Calculated properties

According to HSE06+D3, C2H4As4O4 (space group P21/m) has a ΔHf of -0.5 eV atom⁻¹.
According to r2SCAN meta-GGA, Zn3HfO5 (space group P21/c) has a ΔHf of -2.3 eV atom⁻¹.
At the r2SCAN meta-GGA level, Zr3Co2Pd2Sn3 (space group I-4m2) (remark: the magnetic order is undecided) shows a largest atom-resolved magnetic moment of 1.63 Bohr magnetons, a μ0M of 0.14 T, an absolute value of the spin polarization at EF of 8 % and an E(lowest non-FM order) − E(FM) of 1 meV per magnetic atom.
According to r2SCAN meta-GGA, Ge3N4 (germanium nitride) (space group Cm) has an ε∞ (r2SCAN) of 6.67.
According to r²SCAN+rVV10, La2NiSnS6 (space group P21/c) has a magnetization M of 0.0 μ_B/atom.
According to r²SCAN+U, CuVO3 (space group R3c) has a ΔHf of -1.7 eV atom⁻¹.
According to r2SCAN meta-GGA, CaRu2Se5 (space group Pca21) has a ΔHf of -0.9 eV atom⁻¹.
According to r²SCAN+rVV10, ScCoBi7 (space group R3m) has a ΔHf of 0.0 eV atom⁻¹.
According to r2SCAN meta-GGA, Cr3ZnN (space group P-4m2) has a cell volume per atom of 13 Å^3/atom.
According to DFT (PBEsol), HfTa2N4H2 (space group P-3m1) has a calculated direct band gap of 0.62 eV.
At the r2SCAN meta-GGA level, CaMgO2 (calcium magnesium oxide) (space group Cmc21) shows a cell volume per atom of 13 Å^3/atom.
At the r2SCAN meta-GGA level, CoAl2Si (space group P212121) shows a magnetization M of 0.0 μ_B/atom.